Ca3Co4Ga2 (space group C2/m) by PBEsol → shortest distance between two atoms 2.326 Å